Calculated properties

At the LAK on r2SCAN geometries level, the nearest metal to an H on metal at an O vacancy holding one H (charge +1) in a-In-Zn-O (cation ratio In:Zn = 1:2) (remark: such values missed their lab check; a learned potential made the glass; some sites include a lasting rearrangement of the glass) shows a size of the quadrupole coupling C_Q of ⁶⁷Zn (mean over 18 sites where that is Zn) of 18.9 MHz, a size of the quadrupole coupling C_Q of ⁶⁷Zn (lowest of 18 sites where that is Zn) of 7.7 MHz, a size of the quadrupole coupling C_Q of ⁶⁷Zn (highest of 18 sites where that is Zn) of 29.6 MHz and a scatter (1σ) of the size of the quadrupole coupling C_Q of ⁶⁷Zn (over 18 sites where that is Zn) of 6.3 MHz.